Simulation summary

According to r²SCAN, Mg$_4$PdAu$_5$ (P4/mmm) has a zz component of the Pd electric-field-gradient tensor in its principal axis system of 3.59 ×10²¹ V/m², an asymmetry parameter of the electric field gradient at Pd of 0.00, an absolute value of eQV_zz/h at the palladium nucleus of 57.2 MHz and a highest-frequency Pd NQR line of 17.2 MHz.

At the r²SCAN level, La14ScSn (P4/mmm) shows an E$_{form}$ of -0.11 eV/atom.

At the r²SCAN level, ScNbCo2 (P4/mmm) shows a net spin moment of 0.53 Bohr magnetons per atom.

According to r²SCAN+U, ZnCoPuO$_6$ (P$\bar{3}$1c) has an E$_{form}$ of -1.85 eV/atom.

At the r²SCAN+rVV10 level, Cs2NaTbCl6 (Fm-3m) shows a ⟨V$_{Bader}$⟩(Cs) of 38.7 Å³, a ⟨V$_{Bader}$⟩(Na) of 8.5 Å³, a ⟨V$_{Bader}$⟩(Tb) of 15.1 Å³ and a ⟨V$_{Bader}$⟩(Cl) of 33.6 Å³.

According to r²SCAN, Cs2LaPuO6 (Fm-3m) has a m$_e$* (DOS) of 23 m_0, a N$_C$ (300 K) of 2.8e+21 cm^-3, a gap to the next-higher conduction band in the same spin channel of 0.00 eV, a m$_h$* of 1.7 m_0, a hole DOS mass m$_{dh}$ of 3.2 m_0 and a N$_v$ at 300 K of 1.4e+20 cm^-3.

According to r²SCAN, Sc$_4$S (R$\bar{3}$m) has a V/N of 22.8 A^3/atom.

At the r²SCAN+rVV10 level, BaCu$_2$P$_2$Se$_6$ (P$\bar{1}$) shows a C45 of -1.7 GPa, a C46 of 0.0 GPa and a C56 of 3.2 GPa.

At the r²SCAN level, Ca$_3$Ag$_2$Zn$_9$ (Immm) shows a real part ε$_1$ of the complex permittivity for 633 nm light of -17 and an imaginary permittivity ε″ at 633 nm of 15.

According to r²SCAN, Na$_6$ZnSi$_2$ (C2/m) has a conduction-band effective mass of 0.30 m_0.

According to r²SCAN, NaCu$_2$PSe$_4$ (I$\bar{4}$2m) has an E$_{form}$ of -0.42 eV/atom.

According to r²SCAN, BaLaCuO$_4$ (I4mm) has a m$_e$* (DOS) of 2.9 m_0, a N$_C$ (300 K) of 1.3e+20 cm^-3, a gap to the next-higher conduction band in the same spin channel of 0.20 eV, a m$_h$* of 0.48 m_0, a hole DOS mass m$_{dh}$ of 1.8 m_0 and a N$_v$ at 300 K of 6.1e+19 cm^-3.

According to HSE, Ag3TeSe2 (P21/m) has a calculated band gap with SOC of 0.00 eV.

At the r²SCAN+rVV10 level, ordered Cs$_{0.5}$Rb$_{0.5}$Po$_2$ (P4/mmm) shows an unscreened plasma energy of the conduction electrons of 6.55 eV, a lowest principal unscreened plasma frequency of 0.42 eV, a lowest-energy plasmon of 4.17 eV, a width Δ(ħω) of the transparency band above the plasmon of 0.22 eV, a plasmonic figure of merit −ε′/ε″ at 633 nm of 12 and a fraction of incident sunlight absorbed by an opaque specimen of 32 %.

According to r²SCAN+rVV10, Na$_2$PaSe$_3$ (C2/m) has a m$_e$* (DOS) of 13 m_0, a N$_C$ (300 K) of 1.2e+21 cm^-3, a gap to the next-higher conduction band in the same spin channel of 0.00 eV, a hole DOS mass m$_{dh}$ of 31 m_0, a N$_v$ at 300 K of 4.3e+21 cm^-3 and a splitting between the top valence band and the next same-spin band of 1.86 eV.

At the r²SCAN level, BaGe2 (Pnma) shows a calculated band gap of 0.81 eV. Experiment gives BaGe2 (Pnma) a band gap of 1.0 eV (orthorhombic).

According to r²SCAN, Rb$_2$AuH$_3$ (C2/c) has a C11 of 22.5 GPa, a C12 of 8.6 GPa, a C13 of 11.0 GPa, a C22 of 14.0 GPa, a C23 of 8.6 GPa and a C33 of 21.9 GPa.

At the r²SCAN level, ordered ZnSe$_{0.5}$S$_{0.5}$ (P$\bar{4}$m2) shows a conduction-band effective mass of 0.17 m_0.

At the r²SCAN+rVV10 level, RbLaSe4 (P4/nbm) shows a shortest Se–Se distance of 2.40 Å, a nearest-neighbour bond length d(La–Se) of 3.11 Å and a nearest-neighbour bond length d(Rb–Se) of 3.54 Å.

At the r²SCAN+U level, Ba$_4$Pu$_3$MoO$_{12}$ (P$\bar{1}$) shows a net spin moment of 0.00 Bohr magnetons per atom.

At the r²SCAN level, Mn$_4$Ni$_8$Ga$_3$Ge (R$\bar{3}$m) shows a Mn-3d N(E$_F$) per eV per Mn atom of 0.30, a Ni-3d N(E$_F$) per eV per Ni atom of 0.81, a Ga-4s N(E$_F$) per eV per Ga atom of 0.052, a Ga-4p N(E$_F$) per eV per Ga atom of 0.39, a Ge-4s N(E$_F$) per eV per Ge atom of 0.064 and a Ge-4p N(E$_F$) per eV per Ge atom of 0.34.

According to r²SCAN, Ba$_3$Cu$_4$Ga$_2$ (C2/m) has an E$_{form}$ of -0.20 eV/atom.

According to r²SCAN, TmPtAs (P6$_3$/mmc) (remark: 4f levels left out) has a calculated band gap with SOC of 0.00 eV.

At the r²SCAN level, CaFe3Al9 (C2/m) shows a nearest-neighbour bond length d(Fe–Al) of 2.50 Å and a nearest-neighbour bond length d(Ca–Al) of 3.08 Å.